DFT results

With DD-PBE0 on HSE06 geometries, we obtain for substitutional Sc (Sc_C) in diamond (C) (charge 0, spin 1/2, about Cs symmetry, nucleus: Sc with 12 C at 1.86 to 2.64 Å, part of the defect, 1.86 Å from the atom with the most spin) (remark: transition-metal guests' couplings missed their lab check; the orbital term is left out, and may be large) a Fermi contact hyperfine coupling of ⁴⁵Sc of -14.1 MHz and a ⁴⁵Sc dipolar hyperfine coupling constant T (A_∥ = a_iso + 2T) of 63.7 MHz.
Calculations on a complex of a Sc-on-Si substitution and a Ga-on-Si substitution (Sc_Si–Ga_Si) in 4H-SiC (4H polytype, charge -1, spin 1/2, on the hexagonal site of Si and the quasi-cubic site of Si, about Cs symmetry, nucleus: Sc with 4 C at 2.10 to 2.17 Å, part of the defect, 2.12 Å from the atom with the most spin) with HSE06 hybrid DFT (remark: transition-metal guests' couplings missed their lab check) yield a Fermi contact hyperfine coupling of ⁴⁵Sc of 48.8 MHz and a ⁴⁵Sc dipolar hyperfine coupling constant T (A_∥ = a_iso + 2T) of 33.0 MHz.
Calculations on a complex of a Sc-on-Zr substitution and a Nb-on-Zr substitution (Sc_Zr–Nb_Zr) in monoclinic ZrO₂ (charge +1, spin 1/2, about C1 symmetry, nucleus: Sc with 7 O at 2.12 to 2.31 Å, part of the defect, 2.2 Å from the atom with the most spin) with r2SCAN on HSE06 geometries (remark: transition-metal guests' couplings missed their lab check; a lower, rearranged state exists) yield a Fermi contact hyperfine coupling of ⁴⁵Sc of -13.9 MHz and a ⁴⁵Sc dipolar hyperfine coupling constant T (A_∥ = a_iso + 2T) of 0.43 MHz.
With r2SCAN on HSE06 geometries, we obtain for a complex of the N self-interstitial and a Sc-on-Ga substitution (Nᵢ–Sc_Ga) in GaN (charge 0, spin 1/2, about C1 symmetry, nucleus: Sc with 5 N at 2.01 to 2.16 Å, part of the defect, 2.01 Å from the atom with the most spin) (remark: transition-metal guests' couplings missed their lab check) a Fermi contact hyperfine coupling of ⁴⁵Sc of -13.4 MHz and a ⁴⁵Sc dipolar hyperfine coupling constant T (A_∥ = a_iso + 2T) of 3.03 MHz.
With PBEsol on HSE06 geometries, we obtain for a complex of a Sc-on-Hf substitution and a N-on-O substitution (Sc_Hf–N_O) in ferroelectric orthorhombic HfO₂ (charge +1, spin 1/2, on the O site with 3 Hf at a mean 2.10 Å, about C1 symmetry, nucleus: Sc with 6 O at 1.99 to 2.27 Å and 1 N at 2.08 Å, part of the defect, 2.08 Å from the atom with the most spin) (remark: transition-metal guests' couplings missed their lab check; the electron may be partly the host's own) a Fermi contact hyperfine coupling of ⁴⁵Sc of -7.30 MHz and a ⁴⁵Sc dipolar hyperfine coupling constant T (A_∥ = a_iso + 2T) of 3.72 MHz.